Computed values

Formula  Space group  Case  Theory  Result
AgCuIn2Te4  I-4  at 2 GPa  r²SCAN  lowest optical phonon at the zone centre (negative if imaginary) 35.59 cm⁻¹
Cu2ZnBr4  #111  at a pressure of 4.5 GPa  GGA-PBEsol  lowest optical phonon at the zone centre (negative if imaginary) 35.30 cm⁻¹
PbGe9  #160  -  MACE-MPA-0 (machine-learned potential)  lowest optical phonon at the zone centre (negative if imaginary) 32.44 cm⁻¹
YLuInF7  #38  -  GGA-PBEsol  lowest optical phonon at the zone centre (negative if imaginary) -62.90 cm⁻¹; mean electronic relative permittivity 2.677; long-wavelength refractive index (mean over directions) 1.636